Simulation summary

| Crystal | Space group | Case | Method | Remark | Result | experiment |
|---|---|---|---|---|---|---|
| magnesium orthogermanate | Fd-3m | - | HSE06 | - | theoretical Eg (direct) 5.25 eV; theoretical fundamental gap including spin–orbit effects 5.24 eV; ρ_calc 4.39 g/cm3; decomposition energy ΔEd (compound minus competing phases) -14 meV per atom | density 4.38 g/cm³ (spinel); Mg2GeO4 (spinel, Fd-3m): optical gap 5.1 eV (film, spectroscopic ellipsometry) |
| Hg₃SnF₆ | C2/m | - | B3LYP | - | theoretical Eg (direct) 3.62 eV; ρ_calc 6.42 g/cm3 | - |
| MgAl₂GeN₄ | Pmn2₁ | - | r2SCAN+rVV10 | - | theoretical Eg (direct) 4.06 eV | - |
| HfZr₂N₄ | C2/m | - | HSE06 | - | theoretical Eg (direct) 0.98 eV; ρ_calc 8.23 g/cm3; decomposition energy ΔEd (compound minus competing phases) 20 meV per atom | - |
| CaBi₂O₄ | P-1 | - | HSE06 | - | theoretical Eg (direct) 4.09 eV | - |
| RbScS₂ | R-3m | - | HSE06 | - | theoretical Eg (direct) 3.67 eV; theoretical fundamental gap including spin–orbit effects 2.78 eV; ρ_calc 3.32 g/cm3; decomposition energy ΔEd (compound minus competing phases) -36 meV per atom | - |
| normal spinel Mg2SnO4 | Fd-3m | - | HSE06 | - | theoretical Eg (direct) 3.83 eV; theoretical fundamental gap including spin–orbit effects 3.82 eV; ρ_calc 4.89 g/cm3; decomposition energy ΔEd (compound minus competing phases) 40 meV per atom | density 4.74 g/cm³ |
| Zr₂TiGeO₈ | I-4 | - | HSE06 | - | theoretical Eg (direct) 5.19 eV | - |
| CaGe₃Se₄ | P1 | - | B3LYP | - | theoretical Eg (direct) 2.27 eV; theoretical fundamental gap including spin–orbit effects 2.21 eV; ρ_calc 4.24 g/cm3; decomposition energy ΔEd (compound minus competing phases) 23 meV per atom | - |
| BaSnGe | Pnma | - | HSE06 | - | theoretical Eg (direct) 0.82 eV; theoretical fundamental gap including spin–orbit effects 0.58 eV | - |
| ThMo₆Te₃Se₅ | R3 | - | HSE06 | - | theoretical Eg (direct) 1.24 eV | - |
| Be₆Al₆C₃Se₅S₄ | P1 | - | HSE06 | - | theoretical Eg (direct) 2.50 eV | - |
| HgAl₂S₂ | P-6m2 | - | HSE06 | - | theoretical Eg (direct) 1.17 eV | - |
| BaDyAuSe₃ | Cmcm | - | HSE06 | 4f levels left out | theoretical Eg (direct) 2.17 eV | - |
| Cs3In10Sb7 | Cc | - | HSE06 | - | theoretical Eg (direct) 0.59 eV | - |
| ordered Hf₂Ni₂GaSb₀.₅As₀.₅ | C2 | - | r²SCAN | - | theoretical Eg (direct) 0.61 eV | - |
| Si3PON5 | P21 | - | HSE06 | - | theoretical Eg (direct) 6.42 eV | - |
| MgB₂C₂ | Cmce | - | HSE06 | - | theoretical Eg (direct) 2.00 eV | - |
| CaHf₂O₅ | P2₁/c | nonmagnetic calculation | HSE06 | - | theoretical Eg (direct) 5.49 eV; ρ_calc 8.76 g/cm3 | - |
| CsLu₄Ga₃Sn₂O₁₅ | P3 | - | r2SCANh | - | theoretical Eg (direct) 4.27 eV; ρ_calc 6.67 g/cm3; decomposition energy ΔEd (compound minus competing phases) 85 meV per atom | - |
| Cs₂PdP₂ | Cmcm | - | r2SCAN+rVV10 | - | theoretical Eg (direct) 1.12 eV | - |
| ilmenite-type zinc metagermanate | - | - | HSE06 | - | theoretical Eg (direct) 4.64 eV; ρ_calc 6.25 g/cm3; decomposition energy ΔEd (compound minus competing phases) 37 meV per atom | - |
| Bi₂Se₂S | R-3m | - | HSE06+D3 | - | theoretical Eg (direct) 0.55 eV; ρ_calc 7.67 g/cm3; decomposition energy ΔEd (compound minus competing phases) 3 meV per atom | - |
| ordered In₁.₅Al₀.₅F₃ | R-3 | - | HSE06 | - | theoretical Eg (direct) 3.26 eV | - |
| lanthanum oxysulphide | Amm2 | - | r²SCAN | - | theoretical Eg (direct) 3.27 eV | - |
| CuPdO₂ | Pmmm | - | HSE06 | - | theoretical Eg (direct) 1.28 eV; ρ_calc 7.18 g/cm3; decomposition energy ΔEd (compound minus competing phases) 59 meV per atom | - |
| Sr₂Al₂TiGeO₆(BO₃)₂ | P-3 | - | HSE06 | - | theoretical Eg (direct) 4.44 eV | - |
| KNa4(CN2)2(N3) | C2/m | - | HSE06 | - | theoretical Eg (direct) 4.43 eV | - |
| V₃SbO₁₀ | Pc | - | HSE06 | - | theoretical Eg (direct) 3.10 eV | - |
| BaSrAuP | F-43m | - | HSE06 | - | theoretical Eg (direct) 1.33 eV | - |
| (NO)(BF₃)(B₂F₇) | P1 | - | HSE06 | - | theoretical Eg (direct) 5.28 eV | - |
| ordered Sr₀.₅Ca₀.₅ZrO₃ | Pmc2₁ | - | HSE06 | - | theoretical Eg (direct) 5.53 eV | - |